DFT results

Formula, Symmetry, Case, Method, Remark, Result
acid dissociation [VO₂(OH)₂]⁻ ⇌ [VO₃(OH)]²⁻ + H⁺ in aqueous solution, -, -, r2SCAN-D4/SMD//B3LYP-D4 with no outer waters and a literature proton hydration energy, the same calculation in ωB97M-V/SMD missed its lab check; the method's mean absolute error on like measurements is 4.0 log units, acid ionization constant (pK_a) at 25 °C 15.2
pre-reactive complex in the gas-phase reaction of Mo(CO)₅ with Si(OH)(NH₂)₃ to give MoH(OSi(NH₂)₃)(CO)₅, -, singlet; second reactant: a molecular model of a silanol on nitride; surface modeled: silicon nitride, ωB97X-D3(BJ), -, d(H–O) for the bond broken by the reaction 0.96 Å; hydrogen-oxygen bond order from Mayer analysis for the bond that the reaction breaks 0.92; r_Mo–H (bond formed during the reaction) 3.24 Å; bond order (Mayer) of the Mo–H bond formed on going from reactants to products 0.00; r_Mo–O (bond formed during the reaction) 3.74 Å; bond order (Mayer) of the Mo–O bond formed on going from reactants to products 0.00
gaseous GaMe(NH2)2, -, name: diamido(methyl)gallium, CCSD(T)//ωB97X-D3(BJ), not checked against measurements, adiabatic ionization energy 8.73 eV
α-quartz silicon dioxide, P3₂21, "P_O defect, spin magnetic moments of 0 and 1 μB in charge states +3 and +2, respectively", HSE06, it has rearranged away from the named sites; one charge is never the lowest (negative U); a lower electronic state was found; an unsure charge correction; such energies were too low in their lab check, "vertical PL energy, conduction band electron captured by the defect at q = +3 3.89 eV; E_abs for hole photoemission to the valence band from q = +3 (vertical) 3.93 eV"
antiparallel bilayer ZrSe₂ sliding from AbC AcB to AbC BaC stacking, -, "biaxial strain of -2%, stacking sequence read from the bottom up, capital letters denote anions", r2SCAN+rVV10, not checked against measurements, τ_max for interlayer sliding 246 MPa; second-order 2D elastic constant C11 of a single sheet 81.5 N/m; second-order 2D elastic constant C12 of a single sheet 18.0 N/m
an extra Zn atom in organosilicate glass (SiCOH) with two methyl groups to three Si, -, mean over cells' lowest sites, DD-PBE0 on r2SCAN geometries, not checked against measurements; the glass is a bond-switching model, (0/2+) transition level above the valence band 4.60 eV
cubic Ge (germanium), Fd3̄m, "Co_i at the Lomer dislocation, Burgers vector 1/2⟨110⟩, line along ⟨110⟩, glide plane (001), core structure: 5/7 ring, one defect per 16.1 Å of line", r2SCAN, the crystal between the cell's cores is strongly sheared, "d_min(Co–X) in bulk, X = any neighboring atom, charge state +1 2.52 Å; Löwdin charge of Co in the bulk, charge state +1 0.80 e; Hirshfeld magnetic moment of Co in the bulk in charge state +1 1.75 μB"
underdense amorphous InGaZnO₄ of density 4.75 g/cm³, -, "Zn atom (bonded to 4 O; 3.98 Å from the defect) at interstitial H (charge -1; as a hydroxyl; nearest metals Ga at 2.4 Å, Ga at 2.5 Å, Zn at 2.5 Å, Zn at 3.2 Å and In at 3.4 Å)", r2SCAN, "not checked against measurements; a learned potential made the glass; metals trap two of the electrons, and in HSE06 such forms are almost never as stable as charge +1; includes a lasting rearrangement of the glass; without the cell's charged background, about 0.2 eV higher per unit of positive charge; with the core hole its sign may differ", Zn 1s XPS binding energy shift (initial-state approximation) referenced to the mean of all Zn sites in the defect-free film -0.46 eV; initial-state Zn 1s core-level binding energy shift relative to the same atom in the defect-free structure 0.05 eV
the gas-phase reaction MnCp(CO)2(PH3) → MnCp(CO)(PH3) + CO, -, -, ωB97M(2)//PBE0-D3(BJ), this method missed its lab check; far from the other functionals, bond dissociation enthalpy at 298 K 308.8 kJ mol⁻¹
dimer-reconstructed Si(100)-(2×1) surface with each dimer atom capped by one H, -, "etch step (*Si)2(*SiH)SiF + H2O(g) → (*Si)2SiF(OH) + *SiH2 (H2O breaking the Si-Si dimer bond), cell area 1.18 nm²", transition-state theory on ωB97M-V//r2SCAN+rVV10, r2SCAN+rVV10 missed its lab check on barriers, "log10 of the reaction rate per free site (s⁻¹) from the gas at 1 Torr and 25 °C -12.5; log10 of the reaction rate per free site (s⁻¹) from the gas at 1 Torr and 250 °C -6.1; log10 of the reaction rate per free site (s⁻¹) from the gas at 1 Torr and 600 °C -2.6; log10 of the rate coefficient in s⁻¹ for crossing the activation barrier from the adsorbed state, 25 °C -7.1; log10 of the rate coefficient in s⁻¹ for crossing the activation barrier from the adsorbed state, 250 °C 0.8; log10 of the rate coefficient in s⁻¹ for crossing the activation barrier from the adsorbed state, 600 °C 5.0"
the 180° domain wall on (21-30) in wurtzite Al0.704Sc0.296N, -, "an IDB* with a kink every 2½ cells, whose step moves those kinks, one random arrangement of 216 sites", HSE06 on r2SCAN+rVV10 geometries, not checked against measurements, domain wall formation energy per unit area 220 mJ/m²
baddeleyite-type hafnia, -, "Feᵢ defect, charge +3, 3 unpaired electrons, no free-carrier scattering, 1e20 defects/cm³, axes a < b < c", HSE06 (partly with r2SCAN force constants) + T-matrix and Boltzmann transport, the same calculation in r2SCAN missed its lab check on dopants that give free carriers; the defect's scattering is probably a little low; leaves out scattering by the defect's spin or reorientation; the host's anharmonic force constants fit less well than usual, "lattice thermal conductivity along the a axis at 300 K 10.7 W/m·K; κ_L along b at 300 K 11.0 W/m·K; κ_ph (⊥ ab, T = 300 K) 9.19 W/m·K"
H2 adsorbed on bare TiN(100), -, "coverage 0.86 per nm², intact", r2SCAN+rVV10, -, "E_def(surface) 0.01 eV; distortion energy of the adsorbate, E_dist,ads 0.00 eV; interaction term of the adsorption energy, with adsorbate and surface in their deformed geometries -0.18 eV; ΔE_c,nl on adsorption (nonlocal dispersion term) -0.06 eV; adsorption-induced change in zero-point energy 0.10 eV; highest adsorbate harmonic frequency 4178 cm-1"
H(ads) on Ir(111) predosed with F to 3.9 atoms per nm², -, A = 1.03 nm², rev-vdW-DF2, -, shortest H–Ir bond length between adsorbate and surface 1.60 Å
gaseous CpH, -, name: cyclopentadiene, binary-encounter-Bethe (BEB) theory on Hartree-Fock orbitals with an ωB97M-V threshold, -, total electron ionization (EI) cross-section maximum 11.2 Å²
an As dangling bond (backed by three Ga) near the interface of HfO2 on GaAs(110), -, "1.2 Å into the GaAs from interface 2, the lower (110) face of GaAs against HfO2, total charge 0, reaction: As• + H2 → As-H + H", HISS + transition-state theory with a kT/h prefactor, "one path at one site in one model; the dangling bond's spin starts on another atom; the released atom ends up bonded, not free; not checked against measurements", "log10(k_forward [s⁻¹]), ZPE included, at 125 °C 2.4; log10(k_forward [s⁻¹]), ZPE included, at 400 °C 6.9; common logarithm of the zero-point-corrected back-reaction rate in s⁻¹ at 125 °C 0.8; common logarithm of the zero-point-corrected back-reaction rate in s⁻¹ at 400 °C 6.0"